WCrB [Pnma] was studied in DFT (r2SCAN), where its ε′(633 nm) equals 1.7 and its imaginary part of the relative permittivity at 633 nm equals 21.

Hf2NbSn [P4/mmm] was studied in DFT (r2SCAN), where its ε′(633 nm) equals 2.4 and its imaginary part of the relative permittivity at 633 nm equals 20.